Simulation summary

## free-standing α-PbO2-type (Pbcn) TiO2(001) slab with 5 cation layers, indices in the a, b, c = 4.5, 5.5, 4.9 Å setting, adsorbate-free
r2SCAN+rVV10 results
remark: not checked against measurements
layer-averaged bond length for cation layer 1 (layer 1 outermost, both faces averaged): 1.879 Å
layer-averaged bond length for cation layer 2 (layer 1 outermost, both faces averaged): 1.939 Å
layer-averaged bond length for cation layer 3 (layer 1 outermost, both faces averaged): 1.937 Å

## TiAlN2 (I4_1/amd, no. 141), substitutional Co on the Ti site, ordered phase of the alloy
optB86b-vdW on r2SCAN geometries results
remark: not checked against measurements
dissolution energy of Co with elemental bulk Co and Ti as reference states: 3.77 eV